| Formula | Space group | System | Method | E$_{strain}$ [meV/atom] | Axial stress under uniaxial loading (tensile positive) [GPa] |
|---|---|---|---|---|---|
| CdZn$_2$S$_3$ | P3m1 | -3% uniaxial strain parallel to [11-20] | Stillinger-Weber (force field) | 5.377 | -2.449 |